First-principles data

Formula & Space group & System & Functional & Result \\
\hline
Hf2NiSi2 & C2/m & ε_biax = -1.2% in the (001) plane & r2SCAN meta-GGA & maximum distance from Ni to its first-shell neighbors 2.407 Å; lattice strain Δd/d_0 of the (001) planes 1.020 % \\
Ti2Al2C3 & C2/m & [001]–[010] shear strain: +6.75% & WC & DOS near E_F (about ±0.2 eV) 0.370 states/eV per atom \\